the gas-phase dissociative ionization e⁻ + WCl5(PMe3) → WCl5⁺ + PMe3 + 2 e⁻ | r2SCAN-D4//ωB97X-D3(BJ) (remark: not checked against measurements) | 0 K thermochemical limit for the reaction: 9.85 eV
the gas-phase dissociative electron attachment e⁻ + CrOF4 → CrOF3⁻ + F | r2SCAN-D4//ωB97X-D3(BJ) (remark: not checked against measurements) | 0 K thermochemical limit for the reaction: -0.96 eV
gas-phase dissociative ionization e⁻ + ZrCpCl → ZrCp + Cl⁺ + 2 e⁻ | B2GP-PLYP-D3(BJ)//ωB97X-D3(BJ) (remark: not checked against measurements; a ground state's spin is unsure) | 0 K thermochemical limit for the reaction: 18.63 eV
gas-phase DEA pathway of FeH2(CO)2 with FeH2(CO)⁻ as the ionic fragment and CO as the neutral fragment | B2GP-PLYP-D3(BJ)//ωB97X-D3(BJ) (remark: not checked against measurements; spin-contaminated) | 0 K thermochemical limit for the reaction: 0.28 eV
electron-induced dipolar dissociation of gaseous GaH3 into H⁻ and GaH2⁺ | r2SCAN-D4//ωB97X-D3(BJ) (remark: not checked against measurements) | 0 K thermochemical limit for the reaction: 9.80 eV
gas-phase dissociative electron attachment e⁻ + FeCpEt(CO) → FeCp(CO)⁻ + C2H5 | r2SCAN-D4//ωB97X-D3(BJ) (remark: not checked against measurements; a ground state's spin is unsure) | 0 K thermochemical limit for the reaction: 1.07 eV
reaction BHFCl(g) + e⁻ → BHF(g) + Cl⁻(g) | CCSD(T)//ωB97X-D3(BJ) (remark: not checked against measurements) | 0 K thermochemical limit for the reaction: 1.76 eV
gas-phase dissociative electron attachment e⁻ + HNsBu2 → CH3CH2CH(CH3)NHC(CH3)CH2CH3 + H⁻, parent molecule: di-sec-butylamine | ωB97M-V//ωB97X-D3(BJ) (remark: not checked against measurements) | 0 K thermochemical limit for the reaction: 3.04 eV